With r2SCAN-D4/SMD//B3LYP-D4, we obtain for the aqueous Si(OSiH3)2(OH)-OH + HF reaction (Si–O cleavage, SiO2 cluster model) (associative alternative to the lowest reaction path identified, at 1 M etchant with 3 more explicit waters) (remark: this method missed its lab check) a ΔG‡ at 25 °C (maximum rise in G from the reactants or any prior minimum) of 56.4 kJ mol⁻¹.
With HSE06 (partly with r2SCAN force constants) + T-matrix and Boltzmann transport, we obtain for the point defect Ni_{C} in zinc-blende SiC (charge q = 0, n_def = 1×10²⁰ cm⁻³) (remark: the same calculation in r2SCAN missed its lab check; may not be converged in the phonon mesh; from a small supercell, whose images affect the defect strongly) a loss of lattice thermal conductivity (LTC) at 300 K of 74 % and an additional thermal resistivity at 300 K of 5.3 m K/kW.
With ωB97M-V//ωB97X-D3(BJ), we obtain for the gas-phase reaction MoO2Br2 + SiCl(OSiH3)3 → MoO2BrCl + SiBr(OSiH3)3 (second reactant: a molecular model of a chloride; surface modeled: silica) (remark: not checked against measurements) an enthalpy of the singlet transition state relative to the separated reactants at 298 K of 105.7 kJ mol⁻¹.
With PBE0-D3(BJ), we obtain for gaseous ReCp(CO)2(PF3) a dipole moment of 4.86 D, a HOMO energy level of -6.89 eV, a theoretical HOMO-LUMO energy gap of 6.25 eV, a zero-point correction of 298.3 kJ mol⁻¹, a S°(298 K) of 502 J/(mol K) and an ω of the strongest IR band (harmonic) of 2042 cm^-1.
Calculations on the removal of one surface atom as NH3(g) on HF-modified AlN(0001) (6.0 HF adsorbed per nm², top Al initially 75% NH2-capped and 25% NH3-capped) (lateral cell area of 1.00 nm²) with RPBE//r2SCAN+rVV10 (remark: not checked against measurements; an upper bound; the polar slab has an unscreened field) yield a removal energy at the easiest site found, with any ligands taken from the surface of 0.20 eV.
Calculations on the gas-phase ion-pair formation e⁻ + CH3CF2CH3 → CH3CFCH3⁺ + F⁻ + e⁻ (parent molecule: 2,2-difluoropropane) with CCSD(T)//ωB97X-D3(BJ) (remark: not checked against measurements) yield a thermodynamic threshold (T = 0 K) of 9.02 eV.
Calculations on the gas-phase dissociation SiPhF3⁺ → SiPhF2 + F⁺ with ωB97M-V//ωB97X-D3(BJ) (remark: not checked against measurements) yield a D(0 K) of 15.01 eV.
Calculations on an O atom (bonded to 3 In and 1 Zn at 1.96 to 2.41 Å) in amorphous In-Ga-Zn-O (In:Ga:Zn = 4:2:3) (undefected host, quenched structure no. 6) with LAK on r2SCAN geometries (remark: such values missed their lab check; a learned potential made the glass) yield a nuclear quadrupole coupling constant C_Q of ¹⁷O of 2.44 MHz.
Calculations on the reaction Co(tmeda)Cl2(g) + 1/2 SiH2I2(g) → Co(s) + tmeda(g) + 1/2 SiCl2(g) + 1/2 I2(g) + HCl(g) (tmeda: tetramethylethylenediamine) with optB88-vdW//rev-vdW-DF2 (remark: this method missed its lab check, putting depositions too far uphill) yield an E_elec(products) − E_elec(reactants) of 1.42 eV, a reaction free energy ΔG(T = 200 °C, pi = 1 bar for each gas) of 0.31 eV, a reaction free energy ΔG(T = 300 °C, pi = 1 bar for each gas) of 0.11 eV and a reaction free energy ΔG(T = 400 °C, pi = 1 bar for each gas) of -0.09 eV.
Calculations on an isolated slab with 6 metal-atom layers built from bulk P21/c ZrO2 in the (100) orientation (clean surface, 2×1 supercell) with r2SCAN+rVV10 (remark: not checked against measurements; the k-mesh can miss a band edge) yield an ionization energy averaged over both surfaces of 7.53 eV, an electron affinity averaged over both surfaces of 3.59 eV and a theoretical Eg (counting any surface states) of 3.93 eV.
With r2SCAN+rVV10//rev-vdW-DF2, we obtain for Mo(111) with adsorbed cyclo-CCCHCHCHCH (remark: the same calculation in rev-vdW-DF2 missed its lab check) a formation energy (reference species: CH4(g), H2(g)) of 5.69 eV.
Calculations on the etch step HCl(g) → Cl (on 1 Zn) + H (on 1 O) (HCl splitting its H-Cl bond, starting over Zn and O) on bare WZ ZnO (10-10) surface (periodic slab with a lateral area of 1.34 nm²) with RPBE//r2SCAN+rVV10 (remark: not checked against measurements) yield a relative energy of the product (separated reactants = 0) of -1.57 eV and an energy of the same dissociation (from the separated reactants to its lowest product found, which may be bonded otherwise than in the equation) of -1.62 eV.
Calculations on a Hf atom (bonded to 4 Br, and to 2 O of the surface) of intact adsorbed HfBr4 on amorphous HfO2 surface with OH at an areal density of 6.7 nm⁻² (surface coverage 0.84 nm⁻²) with r2SCAN ΔSCF on r2SCAN+rVV10 geometries (remark: its lab check passed, but had no case like this; one small patch, and a learned potential made the glass; less sure for a transition metal in a compound) yield a XPS chemical shift of Hf 4f7/2 from the substrate component of 1.09 eV, an initial-state term of ΔEB(Hf 4f7/2) relative to the substrate line of 1.15 eV and a final-state component of the Hf 4f7/2 CLS (referenced to the substrate line) of -0.06 eV.
Calculations on randomly located hydrogen interstitial defects (H_i) in RuAl (Pm-3m) (concentration of 11.8 per 100 host sites, no thermal vibrations, isotropic average) with r2SCAN + Kubo-Greenwood on PBEsol geometries (remark: not checked against measurements) yield a residual resistivity ρ0 of 8.6 micro-ohm cm and a concentration-normalised residual resistivity of the defects of 0.73 μΩ cm per % of sites.
Calculations on the gas-phase dissociation C2F5Cl → C2F5 + Cl (parent molecule: chloropentafluoroethane) with B2GP-PLYP-D3(BJ)//ωB97X-D3(BJ) (remark: not checked against measurements) yield a bond dissociation energy (BDE) at 0 K of 3.49 eV.
Calculations on the reaction H2(g) + Cl* → H* + HCl(g) (exchange with a surface group; the two bonds swap partners) at a surface Si atom on Si(001)-(2×1)-Cl surface with the in-plane lattice strained +3.0% from its unstrained value (2.51 nm² slab cell) with transition-state theory on ωB97M-V//r2SCAN+rVV10 (remark: not checked against measurements) yield a log10 of the gas-surface reaction rate in s⁻¹ per free site at a reactant gas pressure of 1 Torr and 400 °C of -10.4, a log10 of the gas-surface reaction rate in s⁻¹ per free site at a reactant gas pressure of 1 Torr and 600 °C of -7.0, a log10 of the gas-surface reaction rate in s⁻¹ per free site at a reactant gas pressure of 1 Torr and 800 °C of -4.9 and a log10 of the gas-surface reaction rate in s⁻¹ per free site at a reactant gas pressure of 1 Torr and 1000 °C of -3.4.
Calculations on gaseous FeF(CO)2 (name: dicarbonylfluoroiron) with binary-encounter-Bethe (BEB) theory on Hartree-Fock orbitals with an ωB97M-V threshold (remark: not checked against measurements; Hartree-Fock's electronic state may differ from DFT's; a ground state's spin is unsure) yield a total EI cross section (10 eV) of 0.168 Å², a total EI cross section (12 eV) of 0.336 Å², a total EI cross section (15 eV) of 0.609 Å², a total EI cross section (20 eV) of 1.64 Å², a total EI cross section (30 eV) of 4.26 Å² and a total EI cross section (50 eV) of 7.05 Å².
Calculations on the Si_Hf point defect in Pca21-HfO2, located at the 90° domain wall (head-to-tail configuration, wall plane (011)) (b–c exchange twin via (a,c,b), q = 0, defect at x = 0, y = 0, z = 0 in the non-polar parent cell, areal defect density on the wall 1/(74 Å²)) with r2SCAN on r2SCAN+rVV10 geometries (remark: not checked against measurements) yield an absolute value of the defect energy difference between the two domains of 0.001 eV.
With LAK on r2SCAN geometries, we obtain for an O atom (bonded to 2 In and 1 Zn; 3.78 Å from the defect) at interstitial H (charge +1; as a hydroxyl; nearest metals Zn at 2.5 Å, In at 2.5 Å, In at 2.7 Å, In at 2.7 Å and In at 2.8 Å) in a-InZnO (In:Zn = 1:2) (remark: such values missed their lab check; a learned potential made the glass) a nuclear quadrupole coupling constant C_Q of ¹⁷O of 4.18 MHz.
Calculations on the reaction Ni(CH2CHCH2)(Cp)* → Ni(Cp)* + CH2CHCH2* on Ni/Si-terminated NiSi(111) with r2SCAN+rVV10//rev-vdW-DF2 (remark: this method puts whole depositions too far uphill) yield an energy change of the surface reaction, each species adsorbed on its own of -2.92 eV.
Calculations on t-BaTiO3(001) (space group P4mm) between TiC(001) electrodes in short circuit (16 cation planes thick, ending in TiO2 below and BaO above, rock-salt TiC strained to fit the film, abrupt single-domain model) with TASK on r2SCAN+rVV10 geometries (remark: not checked against measurements; the electrode is strained by up to 8.2%; sensitive to the k-mesh; carriers spilled into the film in r2SCAN+rVV10, so barriers and fields reflect a pinned band edge, not the interface; such voltages were far off in lab checks, mostly with the wrong sign) yield a built-in potential at zero displacement field (top minus bottom electron barrier) of -0.24 V.
With r2SCAN+rVV10, we obtain for one Xe atom in borophosphosilicate glass with three B and two P to 14 Si (modelled as Si28B6P4O75) (at one cell's bottleneck, in a ring of 7 Si, 1 B, 3 P and 11 O atoms, centred 2.22 Å from the nearest atom of the undisturbed glass, closest contact Xe to O 2.84 Å, at the transition state) (remark: the glass is a bond-switching model) a harmonic wavenumber ν̃ of the highest-frequency guest mode in a rigid glass matrix of 150 cm^-1 and a 2nd highest harmonic frequency of the guest (host atoms fixed) of 60 cm^-1.
With r2SCAN+rVV10, we obtain for the reaction H2O(g) → O(surface) + H2(g) on O/Cu(110) with 2.8 O atoms nm⁻² adsorbed on the originally clean surface (lateral cell area of 0.72 nm²) (remark: this method missed its lab check; a rebuilt layer, which a real surface needn't reach) a mean ΔE_rxn from zero up to this coverage of 0.45 eV.
With scalar-relativistic r2SCAN, we obtain for a pair of neutral Be and Si atoms in vacuum (lowest-lying state found, rV(r)/(Z_1Z_2) in atomic units) (remark: not checked against measurements) a screening function χ at an internuclear separation of 0.05 Å of 0.714, a screening function χ at an internuclear separation of 0.07 Å of 0.639, a screening function χ at an internuclear separation of 0.1 Å of 0.545, a screening function χ at an internuclear separation of 0.125 Å of 0.479, a screening function χ at an internuclear separation of 0.15 Å of 0.424 and a screening function χ at an internuclear separation of 0.2 Å of 0.343.
With r²SCAN, we obtain for the Si_{In}-Si_{In} associate in c-In2O3 (net charge +2, at the In lattice position having 6 O atoms 2.13 to 2.23 Å away) an average Bader charge of 2 O atoms 3.4 Å from the defect center of -1.48 e, a Bader effective charge of an individual O atom at a distance of 3.5 Å from the defect center of -1.26 e, a Bader effective charge of an individual In atom at a distance of 4.1 Å from the defect center of 1.92 e, a Bader effective charge of an individual O atom at a distance of 4.3 Å from the defect center of -1.26 e, a Bader effective charge of an individual In atom at a distance of 4.3 Å from the defect center of 1.92 e and a Bader effective charge of an individual In atom at a distance of 4.5 Å from the defect center of 1.94 e.
Calculations on an O atom (bonded to 1 In and 2 Ga; 2.83 Å from the defect) at interstitial H (charge -1; as a hydroxyl; nearest metals Zn at 2.2 Å, In at 2.5 Å, In at 2.6 Å, Ga at 2.7 Å and Zn at 2.7 Å) in amorphous In-Ga-Zn-O (In:Ga:Zn = 2:2:1) with r²SCAN (remark: such values missed their lab check; a learned potential made the glass; metals trap two of the electrons, and in HSE06 such forms are almost never as stable as charge +1; includes a lasting rearrangement of the glass) yield a nuclear quadrupole coupling constant C_Q of ¹⁷O of 6.29 MHz and a quadrupolar asymmetry parameter ηQ of 0.05.
With r²SCAN, we obtain for an O atom (of a hydroxyl; neighbours Ga at 1.87 Å (which has 4 O), In at 2.17 Å (6 O); H at 1.016 Å; 1.02 Å from the defect) at interstitial H (charge +1; as a hydroxyl; nearest metals Ga at 2.3 Å, In at 2.5 Å, Ga at 2.7 Å, Ga at 2.8 Å and In at 3.1 Å) in a-InGaO (In:Ga = 1:2) (remark: such values missed their lab check; a learned potential made the glass) a nuclear quadrupole coupling constant C_Q of ¹⁷O of 4.17 MHz and a quadrupolar asymmetry parameter ηQ of 0.71.
Calculations on an antiparallel bilayer of GaSe-type AlTe on InSe in AbbA BaaB stacking (stacking sequence read from the bottom up, capital letters denote anions, lattice-matched by strain) with HSE06 on r2SCAN+rVV10 geometries (remark: not checked against measurements) yield a VBM relative to the vacuum level above (at 0.19 of the way from Γ to K) of -5.693 eV, a proportion of the valence-band-edge state localised in layer 1 from the bottom of 22 %, a proportion of the valence-band-edge state localised in layer 2 from the bottom of 78 %, a conduction band edge at Γ with respect to the vacuum level above the slab of -4.023 eV, a contribution of layer 1 from the bottom to the conduction band minimum of 93 % and a contribution of layer 2 from the bottom to the conduction band minimum of 7 %.
With ωB97X-D3(BJ), we obtain for gaseous GaHCl (name: chlorohydridogallium) a zero point energy (ZPE) of 0.171 eV.
With HSE06 + transition-state theory with r2SCAN prefactors, we obtain for H interstitial in 3:1:2 (In:Ga:Zn) amorphous In-Ga-Zn oxide (structure 5, 168 atoms per cell) (remark: a learned potential made the glass; the activation energy is too high, to judge by measurements; the highest saddle's energy is only estimated) a log10 diffusion coefficient (cm²/s) of the defect with charge +1 at T = 100 °C of -16.9, a log10 diffusion coefficient (cm²/s) of the defect with charge +1 at T = 200 °C of -13.6, a log10 diffusion coefficient (cm²/s) of the defect with charge +1 at T = 300 °C of -11.5 and a log10 diffusion coefficient (cm²/s) of the defect with charge +1 at T = 400 °C of -10.0.
Calculations on the gas-phase ligand exchange Cu(Me-amd) + Al(CH3)3 → Cu(CH3) + Al(Me-amd)(CH3)2 (Me-amd: N,N'-dimethylacetamidinate) with ωB97X-D3(BJ) yield a ΔS of reaction at 1 bar and 298 K of -23.2 J/(mol K) and a change in zero-point energy on reaction of 4.3 kJ mol⁻¹.
With PBEsol, we obtain for monoclinic (P21/c) Hf0.5Zr0.5O2 with Se on 3.12% of the anion sites (stress-free, one quasi-random Hf16Zr16O62Se2 cell) (remark: not checked against measurements) an average high-frequency dielectric constant ε∞ of 5.54.